| Crystal | Case | Theory | Remark | Mean adsorption energy (per adsorbate, negative for favorable adsorption) at a surface density of 0.7 nm⁻² [eV] | Mean adsorption energy (per adsorbate, negative for favorable adsorption) at a surface density of 1.4 nm⁻² [eV] | Mean adsorption energy (per adsorbate, negative for favorable adsorption) at a surface density of 2.0 nm⁻² [eV] | Mean adsorption energy (per adsorbate, negative for favorable adsorption) at a surface density of 2.7 nm⁻² [eV] |
|---|---|---|---|---|---|---|---|
| adlayer of cod on Al/Cu-terminated η2-CuAl(001) (axes b < c < a) | 1.48 nm² cell, cod: 1,5-cyclooctadiene | RPBE//rev-vdW-DF2 | not checked against measurements | -0.36 | -0.21 | -0.15 | 0.16 |